GW (G0W0 from r2SCAN) gives AsS2 (C2/m) (+2% uniaxial strain along [010], other dimensions held) a theoretical minimum direct energy gap of 2.239 eV.
evGW0@PBEsol predicts that SnSr2Te3 (P-3m1, no. 164) (on the lattice of Ca2SnTe3) has a theoretical minimum direct energy gap of 1.936 eV.